We ran rev-vdW-DF2 on SiH3SiHSiH3(ads) on (Co,Si)-terminated CoSi(100) with Cl preadsorbed at 8.5 nm⁻² (periodic surface cell of 1.17 square nanometres) (remark: the surface itself rearranges; the layer rearranges into a higher form than its reference, and a lower one may exist) and found that its shortest bond from adsorbate Si to surface Co is 2.31 Å, its shortest bond from adsorbate Si to surface Si is 2.57 Å, its shortest bond from adsorbate H to surface Co is 1.55 Å, its longest Si-H bond length within the adsorbate is 1.73 Å and its longest Si-Si bond length within the adsorbate is 2.47 Å.